| Formula | System | Functional | Remark | E_B for F relative to F_i 6.7 Å into GaAs (E_F at GaAs VBM, E_B > 0 bound) [eV] | Binding energy of F (positive for bound) referenced to the F interstitial 6.7 Å deep in GaAs, E_F at midgap of GaAs [eV] | E_bind(F) w.r.t. F_i 6.7 Å into GaAs, positive if bound, E_F at CBM(GaAs) [eV] |
|---|---|---|---|---|---|---|
| •As≡Ga3 dangling bond with an added F, near the interface of HfO2 on GaAs(110) | 1.1 Å into the GaAs from interface 2, lower (110) face of GaAs against HfO2 | DFT-r2SCAN | one site in one model; the site was built around H, so may be tight; a lower structure may be missing; the passivant doesn't stay bonded at the defect; the defect moves or rebonds away from this site; its depth differs with its charge; not checked against measurements | 2.37 | 2.24 | 2.24 |